First-principles data

When CsCu6Ge2 [P4/mmm] is calculated with DFT (r2SCAN), the theoretical density is 6.45 g/cc, the energy relative to competing phases is 122 meV/atom, the cohesive energy is 3.49 eV per atom and the total density of states (TDOS) at E<sub>F</sub> is 0.35 per eV per atom.

We ran DFT (r2SCAN) on BaPbBiSbO6 [Pmn21] and found that its cell volume per atom is 16 A^3/atom.